{"compound": "CeRuSi3", "space_group": "I4mm", "system": "Pd substituting for Ru, 1 in 5", "method": "DFT (PBEsol)", "energy of substitution [eV]": 0.03}
{"compound": "BaLaCuS3", "space_group": "Pnma", "system": "Pb substituting for Cu, 1 in 8", "method": "optPBE-vdW", "remark": "doubtful: it includes the strain energy of another functional's geometry", "energy of substitution [eV]": 2.80}
{"compound": "gamma-Nb4N3", "system": "chlorine dopant on a nitrogen site (site 1 of 2), 1 in 15", "method": "r2SCAN+SOC", "remark": "doubtful: it includes the strain energy of another functional's geometry", "energy of substitution [eV]": 3.94}
{"compound": "hexagonal MgLa3Bi5", "space_group": "P63/mcm", "system": "lead dopant on a bismuth site (8-fold site), 1 in 20", "method": "SevenNet-0 (machine-learned potential)", "energy of substitution [eV]": 0.33}
{"compound": "GeSi6C", "space_group": "Amm2", "system": "P substituting for Si (next to 1 C), 1 in 24", "method": "DFT (PBEsol)", "energy of substitution [eV]": 0.18}
{"compound": "orthorhombic GaAl5PAs5", "space_group": "Pmm2", "system": "silicon dopant on a phosphorus site, 1 in 4", "method": "DFT (PBEsol)", "energy of substitution [eV]": 2.03}
{"compound": "tetragonal NbW3Si8", "space_group": "P4/mmm", "system": "antimony dopant on a silicon site (site 4 of 4), 1 in 32", "method": "optB88-vdW", "remark": "doubtful: it includes the strain energy of another functional's geometry", "energy of substitution [eV]": 1.54}
{"compound": "hexagonal Hg3AsS4Br", "space_group": "P63mc", "system": "thallium dopant on a mercury site, 1 in 12", "method": "SOGGA", "remark": "doubtful: it includes the strain energy of another functional's geometry", "energy of substitution [eV]": 0.46}
{"compound": "A15 Cr3Ge", "system": "nickel dopant on a germanium site, 1 in 8", "method": "OFR2", "remark": "doubtful: it includes the strain energy of another functional's geometry", "energy of substitution [eV]": 0.68}
{"compound": "monoclinic InSeS", "space_group": "P21/c", "system": "gallium dopant on an indium site, 1 in 8", "method": "r2SCAN meta-GGA", "energy of substitution [eV]": 0.19}
{"compound": "Cd3HgSe2Te2", "space_group": "Cmm2", "system": "Sb substituting for Te, 1 in 8", "method": "PBEsol+D3", "remark": "doubtful: it includes the strain energy of another functional's geometry", "energy of substitution [eV]": 1.32}
{"compound": "monoclinic Ge4Si3", "space_group": "Cm", "system": "carbon dopant on a germanium site (site 6 of 8), 1 in 24", "method": "HSE06 hybrid DFT", "remark": "doubtful: it includes the strain energy of another functional's geometry", "energy of substitution [eV]": 1.95}
{"compound": "orthorhombic AuAg2", "space_group": "Immm", "system": "cadmium dopant on a gold site, 1 in 9", "method": "r2SCAN-L", "remark": "doubtful: it includes the strain energy of another functional's geometry", "energy of substitution [eV]": 0.01}
{"compound": "tetragonal TaRhAl2", "space_group": "P4/mmm", "system": "hafnium dopant on a tantalum site, 1 in 8", "method": "DFT (PBEsol)", "energy of substitution [eV]": -0.41}
{"compound": "stannite Cu2HgSiTe4", "space_group": "I-42m", "system": "In substituting for Si, 1 in 5", "method": "SevenNet-l3i5 (machine-learned potential)", "energy of substitution [eV]": -0.59}
{"compound": "V2CdBr6", "system": "titanium dopant on a vanadium site in a sheet, 1 in 10", "method": "HSE06 hybrid DFT", "energy of substitution [eV]": 0.20}
{"compound": "trigonal Ga2AlSb3", "space_group": "P31m", "system": "tellurium dopant on an antimony site (next to 4 Ga), 1 in 18", "method": "SevenNet-0 (machine-learned potential)", "energy of substitution [eV]": -0.31}
{"compound": "orthorhombic Cs2AgVS4", "space_group": "Fddd", "system": "tungsten dopant on a vanadium site, 1 in 4", "method": "DFT (PBEsol)", "energy of substitution [eV]": 1.80}
{"compound": "tetragonal CaMgSn6", "space_group": "P4/mmm", "system": "tantalum dopant on a calcium site, 1 in 4", "method": "r2SCAN meta-GGA", "energy of substitution [eV]": 3.13}
{"compound": "delafossite PdCoO2", "system": "niobium dopant on a palladium site, 1 in 7", "method": "DFT (PBEsol)", "energy of substitution [eV]": -1.54}
{"compound": "monoclinic ordered Zr0.5Ti0.5Te2", "space_group": "P2/m", "system": "sulfur dopant on a tellurium site (next to 1 Ti and 2 Zr), 1 in 16", "method": "HSE06+D3(BJ)", "remark": "doubtful: it includes the strain energy of another functional's geometry", "energy of substitution [eV]": -1.05}
{"compound": "tetragonal Ti2VCN2", "space_group": "I4mm", "system": "boron dopant on a carbon site, 1 in 5", "method": "r2SCAN+rVV10", "energy of substitution [eV]": 1.03}
{"compound": "monoclinic CaY2ZrP4", "space_group": "P2/m", "system": "niobium dopant on a zirconium site, 1 in 4", "method": "HSE06 hybrid DFT", "remark": "doubtful: it includes the strain energy of another functional's geometry", "energy of substitution [eV]": 1.93}
{"compound": "CdAs2", "space_group": "I4122", "system": "Sc substituting for Cd, 1 in 8", "method": "HSE06 hybrid DFT", "remark": "doubtful: it includes the strain energy of another functional's geometry", "energy of substitution [eV]": -0.66}
{"compound": "orthorhombic Ga7P4As3", "space_group": "Imm2", "system": "lead dopant on a gallium site (next to 3 As and 1 P), 1 in 14", "method": "DFT-LDA", "remark": "doubtful: it includes the strain energy of another functional's geometry", "energy of substitution [eV]": 1.98}
{"compound": "monoclinic ordered Hf0.75Ti0.25N", "space_group": "C2/m", "system": "carbon dopant on a nitrogen site (site 1 of 5), 1 in 24", "method": "HSE06 hybrid DFT", "remark": "doubtful: it includes the strain energy of another functional's geometry", "energy of substitution [eV]": 1.17}
{"compound": "Ag3SiTe4", "space_group": "I-42m", "system": "Al substituting for Si, 1 in 5", "method": "DFT-LDA", "remark": "doubtful: it includes the strain energy of another functional's geometry", "energy of substitution [eV]": -0.85}
{"compound": "tetragonal Ca2MgCu4", "space_group": "I4/mcm", "system": "cadmium dopant on a magnesium site, 1 in 4", "method": "AM05", "remark": "doubtful: it includes the strain energy of another functional's geometry", "energy of substitution [eV]": 0.10}
{"compound": "Ba5Pd2Sn", "space_group": "Fmmm", "system": "K substituting for Ba (site 3 of 3), 1 in 20", "method": "MS1", "remark": "doubtful: it includes the strain energy of another functional's geometry", "energy of substitution [eV]": 0.60}
{"compound": "monoclinic Sr2GeO4 (strontium orthogermanate)", "space_group": "P21/c", "system": "hydrogen dopant on an oxygen site (site 3 of 4), 1 in 16", "method": "MACE-MPA-0 (machine-learned potential)", "energy of substitution [eV]": 4.06}
{"compound": "rhombohedral La3Y5S8", "space_group": "R-3m", "system": "tellurium dopant on a sulfur site (next to 2 La and 4 Y), 1 in 16", "method": "DFT (PBEsol)", "energy of substitution [eV]": 1.90}
{"compound": "monoclinic Sr5CaZn6", "space_group": "C2/m", "system": "lanthanum dopant on a strontium site (site 3 of 3), 1 in 15", "method": "WC", "remark": "doubtful: it includes the strain energy of another functional's geometry", "energy of substitution [eV]": -0.47}